* IrF* dissociation to Ir* and F* on Ir(111) at a preadsorbed Si coverage of 16.5 nm⁻², 1.03 nm² surface supercell: optB88-vdW//rev-vdW-DF2 (remark: the same calculation in rev-vdW-DF2 missed its lab check on clean surfaces' barriers; the surface itself rearranges; the layer rearranges into a lower form than its reference; the layer has a lower arrangement that the search missed; counts from the reactant's rearranged layer; the top may be too high, as its layer is in a higher form than the reactant's; the layer is metastable) barrier height from the adsorbed reactant to the transition state 0.27 eV